| Crystal | Symmetry | System | Theory | Remark | Result |
|---|---|---|---|---|---|
| C8H21NO4Se | P-1 | - | r2SCAN+D3(BJ) | doubtful: it includes the strain energy of another functional's geometry | enthalpy of formation -0.36 eV per atom |
| Si3H12AlN | R3m | - | evGW@r2SCAN | - | computed minimum vertical band gap 8.280 eV |
| LiHf2Cl6 | P-31m | - | BLYP | - | average DOS within approximately ±0.2 eV of the Fermi level 0.910 states/eV per atom |
| IrNiCu2 | C2/m | +1% isotropic strain within the (100) plane | hybrid DFT (HSE06) | - | atomic volume 12.3 Å^3/atom |
| AgCu2PTe4 | P1 | - | DFT (r2SCAN) | - | enthalpy of formation 0.02 eV per atom |
| iron(II) selenide | P63/mmc | - | v2-sregTM | - | average DOS within approximately ±0.2 eV of the Fermi level 1.002 states/eV per atom; average electron speed at the Fermi level 2.973 10⁵ m/s; spin polarisation of the electronic states near the Fermi level -37.18 %; largest local magnetic moment (spin contribution) 2.071 μB |
| IrCoRhAl4 | Amm2 | +1% isotropic strain within the (001) plane | optB86b-vdW | - | average DOS within approximately ±0.2 eV of the Fermi level 0.447 states/eV per atom |
| GeBiTe3 | P-31m | - | MACE-MPA-0+D3(BJ) (machine-learned potential) | - | enthalpy of formation -0.16 eV per atom |
| CuGeSe2 | R-3m | in the unit cell of SnGeSe2 | DFT (r2SCAN) | - | nearest-neighbor distance averaged over all atoms 2.593 Å; average distance from the Cu site to its 6 nearest neighbors 2.446 Å |
| Y4Li4Se3STe4 | Pm | - | SG4 | doubtful | effective mass of electrons 0.84 m0 |
| 2H-niobium diselenide | - | uniaxial strain ∥ [1-100]: +3% | DFT (LDA) | - | average DOS within approximately ±0.2 eV of the Fermi level 0.976 states/eV per atom |
| Na2SnMoN4 | I-4 | - | DD-RSH-CAM | - | computed minimum vertical band gap 3.578 eV |
| YAuO2 | P63/mmc | uniaxial strain ∥ [11-20]: +3% | AM05 | - | directionally averaged hole effective mass (harmonic mean) 0.774 m0 |
| Sr2Au2PAs | P-6m2 | uniaxial strain ∥ [11-20]: +2.4% | MACE-MPA-0 (machine-learned potential) | - | E_strain 4.050 meV/atom; tension-positive uniaxial stress 2.204 GPa |
| W2MoSiC4 | P3m1 | P3m1 order with 30% unlike pairs | optB88-vdW | - | average DOS within approximately ±0.4 eV of the Fermi level 0.524 states/eV per atom |
| Ba2CaNAs | P4/mmm | - | MS2 | - | atomic volume 28.1 Å^3/atom |
| Al2Te2S3 | C2/m | in the unit cell of Ga2Te2S3 | optB86b-vdW | doubtful | effective mass of electrons 0.59 m0 |
| Au4Cu | I4/mmm | - | DFT-PBEsol | - | atomic volume 15.9 Å^3/atom |
| BaFeIrO6 | P312 | at 1.5 GPa | r2SCAN-L | doubtful | magnetic moment 0.11 μ_B/atom |
| FeCo5Ga6 | Immm | - | DFT (LDA) | - | average DOS within approximately ±0.4 eV of the Fermi level 0.552 states/eV per atom |
| Al2SeS | P21/m | - | DFT (r2SCAN) | doubtful | effective mass of electrons 0.45 m0 |
| ZrTaSiGe | Pmmm | - | DFT (r2SCAN) | - | density 8.903 g cm⁻³; nearest-neighbor distance averaged over all atoms 2.675 Å; a 3.755 Å; b-axis lattice constant 3.811 Å; c 4.859 Å; average distance from the Ta site to its 12 nearest neighbors 2.944 Å |
| Mn4PdAl5 | P4/mmm | - | DFT (LDA) | - | average DOS within approximately ±0.2 eV of the Fermi level 0.561 states/eV per atom; spin polarisation of the electronic states near the Fermi level -41.43 %; largest local magnetic moment (spin contribution) 2.044 μB |
| RbAuF6 | R-3 | +0.5% isotropic strain within the (0001) plane | MGGAC | - | computed minimum vertical band gap 3.226 eV |
| tetragonal zircon BiVO4 | I41/amd | - | DFT (r2SCAN) | - | directionally averaged hole effective mass (harmonic mean) 0.770 m0 |
| Ag3In2 | P-3m1 | - | DFT-PBEsol | - | atomic volume 20.5 Å^3/atom |
| AlB2As3 | P63mc | - | DFT (r2SCAN) | - | computed minimum vertical band gap 0.800 eV |
| ZrTi3B2 | P-1 | +1.5% isotropic strain within the (100) plane | vdW-DF-cx | - | computed band gap E_g 0.00 eV |
| RbCoS2 | R-3m | - | PET-OMat-S (machine-learned potential) | - | lowest ω_opt(Γ) (< 0 if imaginary) 75.41 cm^-1 |
| Ag2SbGaSe4 | Ama2 | - | DFT (r2SCAN) | - | atomic volume 27.8 Å^3/atom |
| WRuCu | I4mm | - | MACE-MPA-0 (machine-learned potential) | - | atomic volume 13.7 Å^3/atom |
| SnW3Se8 | Imm2 | - | r2SCAN+D3(BJ) | - | average DOS within approximately ±0.4 eV of the Fermi level 0.209 states/eV per atom |